First-principles data

When AgCl3Mg (P-31m) is calculated with PBEsol, the lowest Γ-point phonon frequency excluding acoustic modes (imaginary reported as negative) is 32.23 cm^-1.
We ran r2SCAN on Si substituting for Al (next to 8 Al, 2 Sc and 2 Ti) in ScTiAl6 (P4/mmm) (1 in 24) and found that its average DOS within approximately ±0.4 eV of the Fermi level is 0.420 states/eV per atom.
When MgCu9Sn2 (C2/m) is calculated with r2SCAN, the average DOS within approximately ±0.4 eV of the Fermi level is 0.324 states/eV per atom.
When a (110) slab of La2Mg3Sr (P4/mmm) (11.3 Å slab) is calculated with PBEsol, the WF is 3.1 eV.
We ran SCAN0 on neutral V_Al (next to 4 As) in Al3As3GaP (P3m1) (32 atoms per supercell) (remark: doubtful: a hybrid seldom loses a moment, so this one has probably kept a false state from its start) and found that its calculated widest band gap in the vicinity of the Fermi level is 1.612 eV, its calculated energy gap between occupied and unoccupied states is 0.000 eV, its net spin magnetisation per cell is 0.000 μB and its largest on-site spin moment is 0.000 μB.
We ran r2SCAN on CsClF2 (Pnnm) (remark: doubtful: it relaxed to a cell whose proportions differ from the given one's by over 8%) and found that its E_form is -1.8 eV/atom.
We ran Stillinger-Weber (force field) on HgSeTe4Zn4 (P1) and found that its arithmetic mean of the Voigt and Reuss shear moduli is 21.83 GPa, its E_Hill is 58.06 GPa, its highest zone-center phonon frequency of the computed cell is 301.4 cm^-1, its Zn5SeTe4–Hg5SeTe4 mixing energy (I-4 endmembers as reference) is 4.953 meV/atom, its Voigt-Reuss-Hill Poisson ratio ν_VRH is 0.330 and its polycrystalline longitudinal elastic wave velocity vl is 3.725 km s⁻¹.
When neutral As_i in AsGa4P3 (Pm) (32 atoms per supercell) is calculated with DD-r2SCANH, the calculated widest band gap in the vicinity of the Fermi level is 0.587 eV, the calculated energy gap between occupied and unoccupied states is 0.587 eV, the net spin magnetisation per cell is 1 μB and the largest on-site spin moment is 0.295 μB. In experiments on GaP0.75As0.25 (alloy, F-43m), the band gap is 2.12 eV (300 K, indirect, single-crystal epitaxial film, optical measurement).